Calculated properties

* gaseous AsClBr, name: bromochloroarsenic: ωB97X-D3(BJ) d(As–Cl) 2.151 Å, d(As–Br) 2.300 Å, θ(Br–As–Cl) 100 degrees